Computed values

- zincblende Si0.5Ge0.5, P at the Si position next to F in an interstitial position, ordered phase of the alloy, net charge 0, Cs point symmetry: PBEsol at r2SCAN's lattice bond length F-Si (at the defect, 64-site cell, one k-point) 1.843 Å, mean distance from P to 4 Ge neighbours (for the defect's P, 64-site cell, one k-point) 2.426 Å